DFT results

With MN12-SX, we obtain for tetragonal Pt$_4$HgCu$_5$ [P4/mmm, No. 123] a computed E$_{gap}$ of 0.00 eV.
Calculations on hexagonal CoIn$_8$ [P-62m, No. 189] (+0.75% biaxial strain parallel to (0001)) with r2SCAN yield a computed E$_{gap}$ of 0.00 eV.